A15 Mo3Ge (Pm-3n), (310) surface by r²SCAN → γ_surf 2.66 J/m^2
tetragonal TiNb₂Cu(111) surface (P4/nmm) by r²SCAN → γ_surf 2.15 J/m^2
trigonal Tl₂Sb₃AsO₁₂(0001) surface (P312) by r2SCAN+rVV10 (remark: perhaps lowered by a distortion) → γ_surf 0.25 J/m^2
trigonal NdCu₂BS₄(112̄1) surface (P3₁21) by r²SCAN → γ_surf 0.65 J/m^2